Q: What does ωB97M-V/SMD//B3LYP-D4 with no outer waters give for aqueous-phase [Y(C2H4NO2)(OH)(H2O)5]+ (dodecahedral, singlet, ligand bound by 1 amine N and 1 carboxyl O; ligand, in any protonation state: glycinate)?
A: The intrinsic atomic orbital charge on Y is 1.37 e, the intrinsic atomic orbital charge on the glycinate ligand is -0.56 e, the mean intrinsic atomic orbital charge per water ligand is 0.16 e, the intrinsic atomic orbital charge on the hydroxide ligand is -0.59 e and the intrinsic atomic orbital charge on the most positive H is 0.430 e.